Computed values

1. magnesium iridium phosphide MgIrP2 [R3m, no. 160]: PBE cell length a 3.869 Å, cell parameter along the c axis 19.44 Å, density ρ 5.506 g/cm^3, mean nearest-neighbor separation 2.323 Å, d_min(Mg–first shell) 2.502 Å, longest center-to-vertex distance in the Mg coordination polyhedron 2.615 Å
2. murashkoite (iron monophosphide): r²SCAN (remark: doubtful) density of states within about 0.2 eV of the Fermi energy 0.100 states/eV per atom
3. germanium nitride [I-43d, no. 220]: LDA (remark: doubtful: it includes the strain energy of another functional's geometry) total energy with respect to the Fd-3m structure -18.97 meV per atom
4. Nb2WCN2 [Ima2, no. 46]: PBE formation enthalpy -0.8 eV/atom